Simulation summary

According to r2SCAN+rVV10, orthorhombic ordered Sr₀.₇₅Ca₀.₂₅S [Cmmm, orthorhombic] has a volumetric mass density of 3.42 g/cc, a formation energy with respect to competing phases of 14 meV per atom and a cohesion energy of 5.02 eV per atom.